Calculated properties

Q: What does r2SCAN+rVV10//rev-vdW-DF2 give for the reaction Rh(MeCp)(chd)* + O* → Rh(MeCp)* + cyclo[CH(O)CHCH2CH2CHCH]* on Rh(211) precovered with 7.9 O per nm² (1.78 nm² cell, chd: 1,3-cyclohexadiene) (remark: the same calculation in rev-vdW-DF2 missed its lab check on clean surfaces' barriers; the layer rearranges into a higher form than its reference, and a lower one may exist; an adsorbate's ring lies on the surface, and has nearly left its metal; the energy of spin polarization is rev-vdW-DF2's; the barrier may be too low, as DFT didn't follow the whole path; an earlier saddle may be higher; the slab's lower magnetic state isn't used)?
A: The barrier height from the separately adsorbed reactants is 1.21 eV.